Computed values

crystal & system & method & remark & common logarithm of the transition-state theory (TST) rate per bond per second with 1 molar pre-associated etchant at 80 °C \\
\hline
Si-H bond of Si(OSiH$_{3}$)(SiH$_{3}$)$_{2}$-H, a model cluster for native silicon oxide, oxidized by aqueous H$_{2}$O$_{2}$ with added HF & microsolvated by 3 additional waters, 1 M etchant with its components preassociated, oxidation via a stepwise route & r2SCAN-D4/SMD//B3LYP-D4 & this method missed its lab check; the change with temperature is unreliable & 1.1 \\